First-principles data

* Si(110), with one H on each top Si atom, ordered monolayer of the alkene C6H12 (Si-H* + R-CH=CH2 → Si-CH2CH2R*, R = butyl), 3.19 molecules per nm², 2 per cell: rev-vdW-DF2 (remark: this kind of calculation missed its lab check) monolayer thickness (from the uncoated surface's top atom to the molecules', not counting H) 5.6 Å